r²SCAN+rVV10 predicts that ordered In0.625Ga0.375N (Pm, monoclinic) has a calculated largest eigenvalue gap in the neighborhood of the Fermi level of 0.510 eV and a calculated electronic gap between occupied and empty levels of 0.510 eV.
BEEF-vdW gives IrCuLaGe2(100) surface (I-4m2, tetragonal) (4.2 Å slab) a density of states N(E) averaged over approximately E_F ± 0.2 eV of 0.671 states/eV per atom.
r2SCAN meta-GGA predicts that CoTi3Zr3Se2 (P-62m, hexagonal) has an a-axis length of 7.154 angstrom, a c of 3.509 angstrom, a calculated density of 6.771 g/cm³, an avg. NN distance r_NN of 2.631 angstrom and an avg. distance from Se to its 9 NNs of 2.785 angstrom.
optPBE-vdW gives ordered Sc0.4In0.6N(11-20) surface (R3m, rhombohedral) (3.5 Å slab) a VBM depth below vacuum of 4.62 eV.